Simulation summary

Compound, Space group, Case, Functional, Result
Sn4Mn4La3 (100) surface, Immm, Sn4Mn4La3 termination above Sn4Mn4La3, r²SCAN, specific surface energy 1.18 J/m²
CuAlxIn1−xS2 (x = 0.625), I-42d, configurationally random alloy, r²SCAN, mean nearest-neighbour Al–S distance 2.28 Å; mean nearest-neighbour In–S distance 2.47 Å